Computed values

According to r²SCAN, BiMnNbO6 in P312 has a net magnetic moment μ of 0.00 Bohr magnetons per atom.
According to r2SCAN+U, Ba3FeOsO7 in Amm2 (remark: the magnetic order is undecided) has a maximum on-site magnetic moment of 3.78 μB, a saturation magnetization of 0.11 T and a ferromagnetic stabilization energy relative to the lowest competing magnetic order of -104 meV per magnetic atom.